When Li3B2I in P63/mmc, no. 194 is calculated with HSE06, the calculated band gap is 0.00 eV.
When NaBaBi in P-62m, no. 189 is calculated with HSE06 with spin-orbit coupling, the calculated band gap is 0.39 eV.
When YCI in C2/m is calculated with HSE06, the calculated band gap is 0.00 eV. In experiments on it, the band gap is 0 eV (a metal, no gap).
We ran r2SCAN on Ce2CuSi3 in P6/mmm, no. 191 and found that its calculated band gap is 0.00 eV.
When SrLaMgRuO6 in R3, no. 146 is calculated with r2SCAN, the calculated band gap is 1.17 eV.
When Mn2NiRh in P4/mmm, no. 123 is calculated with r2SCAN, the calculated band gap is 0.00 eV.
When Sc6Sn2As in P-62m, no. 189 is calculated with HSE06, the calculated band gap is 0.00 eV.
We ran HSE06 on BaSr2Ag3P3 in P6322 and found that its calculated band gap is 0.92 eV.
When Y3Sb in P63/mmc, no. 194 is calculated with PBE, the calculated band gap is 0.00 eV.
We ran HSEsol on Cs2Te5 in Cmcm, no. 63 and found that its calculated band gap is 0.92 eV.
We ran PBE on Li8Al in I4/mmm, no. 139 and found that its calculated band gap is 0.00 eV.
We ran HSE06 on Cs4MgCdSe4 in I222, no. 23 and found that its calculated band gap is 3.17 eV.
We ran r2SCAN on Co2AsS3 in P21 and found that its calculated band gap is 0.00 eV.
When Ag2VO4 in P-1 is calculated with HSE06, the calculated band gap is 1.04 eV.
We ran r2SCAN on LiPt2Ga in I4/mmm, no. 139 and found that its calculated band gap is 0.00 eV.
When EuIrSb in I41md, no. 109 is calculated with r2SCAN, the calculated band gap is 0.00 eV.